chromium iron boride (CrFeB) (space group Pnma, No. 62) was studied in r²SCAN, where its ρλ product along the least favorable axis equals 20.0 ×10⁻¹⁶ Ω m² and its transport spin polarisation equals -28 %. Au2Rb6OF (space group R-3m, No. 166) was studied in r2SCAN+rVV10, where its mean atomic volume equals 32.2 Å^3/atom. Within r²SCAN, intermetallic Ta4Nb3Mo (space group P4/mmm, No. 123) is found to have an average Bader volume of Ta of 18.0 Å³, an average Bader volume of Nb of 17.1 Å³ and an average Bader volume of Mo of 18.3 Å³. Within r2SCAN+rVV10, thallium scandium gallium bromide (TlScGa2Br6) (space group R3, No. 146) is found to have an EFG Vzz (Tl) of 3.11 ×10²¹ V/m², an electric field gradient asymmetry η at the thallium nucleus of 0.00, an EFG Vzz (Sc) of -0.105 ×10²¹ V/m², an electric field gradient asymmetry η at the scandium nucleus of 0.00, a size of the Sc NMR quadrupolar coupling CQ of 0.560 MHz and a position of the highest-frequency peak in the scandium NQR spectrum of 0.120 MHz. Within r²SCAN, ZnGaON (space group Pca21) is found to have a single-crystal elastic constant C11 of 282 GPa, a single-crystal elastic constant C12 of 128 GPa, a single-crystal elastic constant C13 of 101 GPa, a single-crystal elastic constant C22 of 275 GPa, a single-crystal elastic constant C23 of 102 GPa and a single-crystal elastic constant C33 of 311 GPa. Within r²SCAN, magnesium scandium niobium nitride (Mg2ScNb3N6) (space group C2/m, No. 12) is found to have a ħω_p of 4.41 eV, an rms electron group velocity at EF of 4.71 ×10⁵ m/s, a ρλ of 12.6 ×10⁻¹⁶ Ω m², a lowest plasma frequency ωp of 2.98 eV, a largest intraband plasma frequency of 5.35 eV and a ρλ product along the best axis of 8.98 ×10⁻¹⁶ Ω m². C13H16O4S (space group P2_1, No. 4) was studied in r2SCAN+rVV10, where its computed smallest direct gap equals 3.93 eV. cesium silver molybdenum chloride (CsAgMoCl6) (space group P312, No. 149) was studied in r2SCAN+U+rVV10, where its electron eff. mass (ab plane) equals 1.1 m_e and its c-axis electron effective mass equals 10 m_e. lithium hafnium oxide (Li2HfO3) (space group C2/c, No. 15) was studied in r²SCAN, where its average Bader volume of Li equals 3.0 Å³, its average Bader volume of Hf equals 9.7 Å³ and its average Bader volume of O equals 14.6 Å³. La2AgMnSe5 (space group Cmcm) was studied in r²SCAN, where its Ag 4d projected DOS at the Fermi level (states/eV per Ag atom) equals 0.21, its La 5d projected DOS at the Fermi level (states/eV per La atom) equals 0.072, its La 4f projected DOS at the Fermi level (states/eV per La atom) equals 0.038, its Mn 3d projected DOS at the Fermi level (states/eV per Mn atom) equals 0.26 and its Se 4p projected DOS at the Fermi level (states/eV per Se atom) equals 0.33. Within r2SCAN shifted to the HSE06 gap, zinc beryllium fluoride (ZnBeF4) (space group I-4, No. 82) is found to have a direct absorption onset at α = 1 μm⁻¹ of 8.26 eV, a computed onset energy in excess of the band gap Eg of 0.16 eV, a direct absorption onset at α = 10 μm⁻¹ of 9.05 eV, an α_direct at λ = 589 nm of 0.00 per μm and a maximum theoretical PV efficiency for a 0.5-micrometer-thick absorber (direct absorption only) of 0.0 %. Within r2SCAN+rVV10, OsBr2Cl8 (space group C2/m, No. 12) is found to have an Os-site μ_spin magnitude (incl. SOC) of 1.35 Bohr magnetons. CaZnOS (space group Cmc21) was studied in r2SCAN shifted to the HSE06 gap, where its direct absorption onset at α = 1 μm⁻¹ equals 4.02 eV, its computed onset energy in excess of the band gap Eg equals 0.08 eV, its direct absorption onset at α = 10 μm⁻¹ equals 5.00 eV, its α_direct at λ = 589 nm equals 0.00 per μm and its maximum theoretical PV efficiency for a 0.5-micrometer-thick absorber (direct absorption only) equals 0.0 %. MgHfRhIr (space group F-43m) was studied in r²SCAN (remark: metallic, and in good metals electrons carry most of the heat), where its Wiedemann–Franz electronic thermal conductivity at room temperature equals 80 W/(m K), its bulk-to-shear modulus ratio equals 2.05, its longitudinal sound velocity equals 4.87 km s⁻¹, its shear sound velocity equals 2.65 km s⁻¹, its vm equals 2.95 km s⁻¹, its characteristic Debye temperature Θ equals 350 K and its κ_min equals 0.89 W/(m K). barium copper titanium oxide (Ba4Cu3TiO9) (space group Pm-3n, No. 223) was studied in HSE06, where its computed band gap Eg equals 2.67 eV. Within r2SCAN+U, potassium thallium plutonium bromide (KTl2PuBr6) (space group P2_1/c, No. 14) is found to have an E_form of -1.60 eV/atom. lithium chromium iodide (Li5CrI8) (space group Cmmm, No. 65) was studied in r2SCAN+U+rVV10, where its average electron effective mass equals 2.40 m_e. potassium nickel scandium fluoride (KNiScF6) (space group Imma, No. 74) was studied in r2SCAN+U shifted to the HSE06 gap, where its refractive index n (λ → ∞) equals 1.43, its electronic part of the relative permittivity (εel) equals 2.04, its refractive index at 589 nm equals 1.44, its birefringence Δn at long wavelengths equals 0.025, its optical anisotropy Δn (589 nm) equals 0.027 and its Vd equals 70. intermetallic VRhPtZn (space group P4mm, No. 99) was studied in r²SCAN, where its logarithmic volume derivative of the magnetic moment equals 2.60 and its bulk modulus equals 209 GPa. Within r2SCAN+rVV10, H (space group P6_3/mmc, No. 194) is found to have a 1s orbital population per H atom (occupied states) of 1.0 and a mean energy of the filled hydrogen 1s states measured from the valence band edge of -0.43 eV. barium lanthanum silver selenide (Ba2LaAg5Se6) (space group C2/m, No. 12) was studied in r2SCAN+rVV10 shifted to the HSE06 gap, where its computed onset energy in excess of the band gap Eg equals 0.30 eV, its direct absorption onset at α = 10 μm⁻¹ equals 2.92 eV, its α_direct at λ = 589 nm equals 0.00 per μm and its maximum theoretical PV efficiency for a 0.5-micrometer-thick absorber (direct absorption only) equals 15.1 %. Within r2SCAN + spin-orbit coupling, barium gallium antimonide (Ba3GaSb3) (space group Pnma, No. 62) is found to have a magnitude of the valence-band spin splitting of 0.00 meV, a valence-band spin-splitting coefficient α of 0.00 eV Å, a spin splitting of the conduction band of 0.00 meV and a CB spin-splitting coefficient α of 0.00 eV Å. Within r2SCAN+rVV10, BaNiGa (space group C2/m) is found to have a size of the Ni NMR quadrupolar coupling CQ of 18.5 MHz, a position of the highest-frequency peak in the nickel NQR spectrum of 10.1 MHz, an EFG Vzz (Ga) of 5.63 ×10²¹ V/m², an electric field gradient asymmetry η at the gallium nucleus of 0.29, a size of the Ga NMR quadrupolar coupling CQ of 23.3 MHz and a position of the highest-frequency peak in the gallium NQR spectrum of 11.8 MHz. Within r²SCAN, intermetallic MgAg4Ga2 (space group I4/mmm, No. 139) is found to have a real dielectric function ε1(633 nm) of -25 and an imaginary part of the dielectric constant at a wavelength of 633 nm of 18. cubic ThO2 was studied in r2SCAN shifted to the HSE06 gap, where its direct absorption onset at α = 10 μm⁻¹ equals 7.01 eV, its α_direct at λ = 589 nm equals 0.00 per μm and its maximum theoretical PV efficiency for a 0.5-micrometer-thick absorber (direct absorption only) equals 0.0 %. bixbyite-type Al2O3 was studied in r²SCAN, where its modulus of rigidity equals 142 GPa, its tensile modulus equals 354 GPa, its Poisson's ratio σ equals 0.25, its D_calc equals 3.86 g/cc, its bulk modulus equals 235 GPa and its universal anisotropic index equals 0.05. Experimentally, Al2O3 (phase not stated) has a shear modulus of 148.2 GPa, a Young's modulus of 390 GPa (filament), a Poisson's ratio of 0.24 (ceramic, 293 K, >99% alumina), a density of 3.95 g/cm³ (fiber) and a bulk modulus of 243 GPa (ceramic). Within r²SCAN, Sc6RuPd (space group I4/mmm) is found to have a R(450 nm) of 45 %, a R(550 nm) of 41 %, a R(633 nm) of 45 % and a R(650 nm) of 46 %. cubic AlLaO3 was studied in r2SCAN shifted to the HSE06 gap, where its direct absorption onset at α = 10 μm⁻¹ equals 5.93 eV, its α_direct at λ = 589 nm equals 0.00 per μm and its maximum theoretical PV efficiency for a 0.5-micrometer-thick absorber (direct absorption only) equals 0.0 %. intermetallic YScNi2Bi2 (space group Pm, No. 6) was studied in r²SCAN, where its Bader partial charge averaged over Y sites equals 1.60 e, its Bader partial charge averaged over Sc sites equals 1.53 e, its Bader partial charge averaged over Ni sites equals -0.84 e and its Bader partial charge averaged over Bi sites equals -0.73 e. MgSbO2Br (space group P2_1/m, No. 11) was studied in r2SCAN+rVV10, where its 4p orbital population per Br atom (occupied states) equals 5.6 and its mean energy of the filled bromine 4p states measured from the valence band edge equals -2.42 eV. intermetallic Lu3Ir2Hg (space group P4/mmm, No. 123) was studied in r²SCAN, where its Ir-site μ_spin magnitude (incl. SOC) equals 0.17 Bohr magnetons. Within r²SCAN, magnesium zirconium nitride (MgZr3N) (space group Cmcm, No. 63) is found to have an Im ε_inter at ħω = 3 eV of 12 and an Im ε_inter at ħω = 5 eV of 6.5.